Calculated properties

1. vanadium on Mo's site beside a vacancy of Te in free-standing monolayer 2H-MoTe2: hybrid DFT (HSE06) (remark: a charge is only barely stable; such values missed their lab check) E(0/+1) - E_VBM 0.03 eV, E_CBM - E(0/+1) 1.54 eV, (+1/0) charge transition level relative to the vacuum level -5.19 eV
2. B-Ta2O5 (C2/c), interstitial C: DD-RSH-CAM (remark: a lower state may be missing; this method missed its lab check) E(0/+4) - E_VBM 4.24 eV, E_CBM - E(0/+4) 1.41 eV
3. rhombohedral lead zirconate titanate 50/50 (R3m, rhombohedral), Cr_{i} defect: DD-RSH-CAM (remark: a lower state may be missing; less sure for a partly filled d or f shell; a charge may not be stable; an unsure finite-size correction; this method missed its lab check) E(+4/+6) - E_VBM 0.13 eV, E_CBM - E(+4/+6) 4.26 eV
4. vacant Sn site in a free-standing single puckered layer of SnSe: hybrid DFT (HSE06) (remark: depends on the cell's size; one charge is never the lowest in HSE06 (negative U); an unsure charge correction; such values missed their lab check) E(+1/+2) - E_VBM -0.04 eV, E_CBM - E(+1/+2) 1.64 eV, (+2/+1) charge transition level relative to the vacuum level -4.82 eV
5. B4C (Cm), F on C's site, on the 2a site with 4 B neighbours at a mean 1.56 Å: G0W0@r2SCAN + r2SCAN relaxation energies (remark: the host's gap may be too narrow; not converged with the cell's size; not checked against measurements) E(-1/+1) - E_VBM 1.84 eV
6. monoclinic zirconium(IV) oxide (P21/c, monoclinic), F_{i} defect, total spin moment of 2 μB in the +1 charge state and 1 μB in the 0 charge state, with a metastable structure in the 0 charge state: DFT (r2SCAN) (remark: the same atoms are lower as another defect; the host itself traps this carrier about as well; this method missed its lab check) E(0/+1) - E_VBM 0.03 eV, E_CBM - E(0/+1) 4.12 eV
7. tetragonal hafnium(IV) silicate (I41/amd, tetragonal), V_{Hf} defect, M_tot = 0 μ_B at q = 0, M_tot = 1 μ_B at q = -1: DFT (r2SCAN) (remark: one charge is never the lowest (negative U); this method missed its lab check) E(-1/0) - E_VBM 0.85 eV, E_CBM - E(-1/0) 5.14 eV
8. Mg on Mo's site in free-standing monolayer 2H-MoS2: hybrid DFT (HSE06) (remark: a charge is only barely stable; such values missed their lab check) E(-2/-1) - E_VBM 2.22 eV, E_CBM - E(-2/-1) 0.01 eV, (-1/-2) charge transition level relative to the vacuum level -4.16 eV
9. adatom of O on free-standing puckered monolayer SnS: rev-vdW-DF2 (remark: one charge is never the lowest in HSE06 (negative U); an unsure charge correction; such values missed their lab check) E(+1/+2) - E_VBM -0.42 eV, E_CBM - E(+1/+2) 1.93 eV, (+2/+1) charge transition level relative to the vacuum level -5.21 eV
10. one excess La atom in hydrogenated a-SiCN at 39 at.% H, average of the lowest-energy sites of the cells: PBEsol on r2SCAN geometries (remark: not checked against measurements; the glass is a bond-switching model) E(+1/+3) - E_VBM 0.44 eV, E(0/+1) - E_VBM 2.47 eV
11. orthorhombic perovskite lead(II) zirconate (Pbam, orthorhombic), Sn_{Pb} defect, lattice site 4g, 4 bonds to O averaging 2.50 Å: hybrid DFT (HSE06) (remark: a charge may not be stable; the carriers may be the host's own; the host's gap is unsure) E(-2/0) - E_VBM 3.77 eV, E_CBM - E(-2/0) 0.12 eV
12. alpha-trisilicon tetranitride, Al_{i} defect: hybrid DFT (HSE06) (remark: a lower state may be missing; the guest may have taken a host atom's site; the host's gap may be too narrow; this method missed its lab check) E(+1/+2) - E_VBM 2.30 eV, E_CBM - E(+1/+2) 3.83 eV, E(0/+1) - E_VBM 3.36 eV, E_CBM - E(0/+1) 2.77 eV, E(-1/0) - E_VBM 3.96 eV, E_CBM - E(-1/0) 2.17 eV
13. zircon-type ZrSiO4, Y_{Zr} defect: hybrid DFT (HSE06) (remark: a lower state may be missing; the host's gap may be too narrow; not checked against measurements) E(-1/+1) - E_VBM 0.40 eV, E_CBM - E(-1/+1) 6.05 eV
14. N on S's site beside N on S's site in the same plane in free-standing monolayer 2H-WS2: rev-vdW-DF2 (remark: such values missed their lab check) E(0/+1) - E_VBM -0.35 eV, E_CBM - E(0/+1) 2.21 eV, (+1/0) charge transition level relative to the vacuum level -6.28 eV, E(-1/0) - E_VBM 0.97 eV, E_CBM - E(-1/0) 0.89 eV, (0/-1) charge transition level relative to the vacuum level -4.96 eV
15. diamond cubic elemental silicon, Ir_{Si} defect: DD-RSH-CAM (remark: spin-orbit coupling matters here, and is left out; less sure for a partly filled d or f shell) E(0/+1) - E_VBM 0.56 eV, E_CBM - E(0/+1) 0.52 eV [measured: Si (Fd-3m): defect level below the conduction band = 0.62 eV (for Ir, donor, substitutional, DLTS)]
16. rutile germanium(IV) oxide, N_{O} defect, ground-state configuration in each charge state: DFT (r2SCAN) (remark: not checked against measurements) E(-1/0) - E_VBM 1.40 eV, pressure coefficient of the (0/-1) charge transition level with respect to the valence band edge 6 meV/GPa, d(E_C − E_T)/dp, 0/-1 level 46 meV/GPa